Computed values

When the V_{In} (q = 0) defect (site 5 of 6) in In₃PAs₂ (Cm) (periodic cell with 36 atoms) is calculated with PBEsol (remark: doubtful: the moment doesn't fit the electron count, so bands are partly filled on this k-mesh), the total spin magnetic moment of the cell is 0.894 μB and the highest spin magnetic moment among all atomic sites is 0.067 μB.

We ran r2SCAN on the V_{In} (q = 0) defect (site 2 of 3) in ordered In₀.₆Al₀.₄P (Cm) (periodic cell with 30 atoms) and found that its total spin magnetic moment of the cell is 3 μB and its highest spin magnetic moment among all atomic sites is 0.443 μB.

We ran PBEsol on the Sc_{Ca} defect in orthorhombic CaTiO₃ (1/8 substitution) (remark: doubtful) and found that its total spin magnetic moment of the cell is 0.153 μB and its highest spin magnetic moment among all atomic sites is 0.017 μB.

We ran LDA on the V_{As} (q = 0) defect (8-fold site) in ordered Rb₀.₅K₁.₅CuAs (Pm) (periodic cell with 32 atoms) (remark: doubtful) and found that its total spin magnetic moment of the cell is 0.001 μB and its highest spin magnetic moment among all atomic sites is 0.000 μB.

When the V_{F} (q = 0) defect (site 3 of 3) in CaCoF₅ (C2/c) (periodic cell with 28 atoms) is calculated with r2SCAN+rVV10 (remark: not the ground state), the total spin magnetic moment of the cell is 15 μB and the highest spin magnetic moment among all atomic sites is 3.141 μB.

We ran r2SCAN on the Sc_{Cu} defect in CuPN₂ (I4̄2d) (1/8 substitution) (remark: doubtful: the moment doesn't fit the electron count, so bands are partly filled on this k-mesh) and found that its total spin magnetic moment of the cell is 1.625 μB and its highest spin magnetic moment among all atomic sites is 0.502 μB.

When the Bi_{Mg} defect in zinc-blende MgTe (1/16 substitution) is calculated with SCAN+rVV10, the total spin magnetic moment of the cell is 1 μB and the highest spin magnetic moment among all atomic sites is 0.237 μB.

When Sr₃V₂AsO₇ (Cm) (mid pair) is calculated with vdW-DF-cx, the total spin magnetic moment of the cell is 2 μB and the highest spin magnetic moment among all atomic sites is 0.877 μB.

When P substituting for S in CuBSSe (I212121) (1 in 8) is calculated with r2SCAN, the total spin magnetic moment of the cell is 1 μB and the highest spin magnetic moment among all atomic sites is 0.157 μB.

We ran PBEsol on the Ta_{Y} defect (site 4 of 4) in Ba₃Y₄O₉ (R3) (8.33% Ta substitution) and found that its total spin magnetic moment of the cell is 2 μB and its highest spin magnetic moment among all atomic sites is 0.077 μB.

We ran PBEsol on the V_{F} (q = 0) defect (next to 1 Al and 1 Mg) in Na₂MgAlF₇ (Imma) (periodic cell with 44 atoms) and found that its total spin magnetic moment of the cell is 1 μB and its highest spin magnetic moment among all atomic sites is 0.059 μB.

We ran optB88-vdW+U on the Mg_{Sn} defect in pyrite-type SnO₂ (1/16 substitution) and found that its total spin magnetic moment of the cell is 2 μB and its highest spin magnetic moment among all atomic sites is 0.169 μB.

We ran mTASK on the Cd_{Li} defect (site 2 of 2) in Li₂ScRhO₄ (P2/m) (1/8 substitution) and found that its total spin magnetic moment of the cell is 1 μB and its highest spin magnetic moment among all atomic sites is 0.218 μB.

When the Brᵢ (q = 0) defect in SnBr₂ (P6₃/m) (periodic cell with 36 atoms) is calculated with TASK, the total spin magnetic moment of the cell is 1 μB and the highest spin magnetic moment among all atomic sites is 0.237 μB.

When the Te_{Br} defect in Cs₂VBr₆ (Fm3̄m) (1/24 substitution) is calculated with HSEsol, the total spin magnetic moment of the cell is 3 μB and the highest spin magnetic moment among all atomic sites is 1.769 μB.

We ran PBEsol on the N_{O} defect (site 2 of 2) in NaZnSO₄F (C2/c) (1/16 substitution) and found that its total spin magnetic moment of the cell is 1 μB and its highest spin magnetic moment among all atomic sites is 0.468 μB.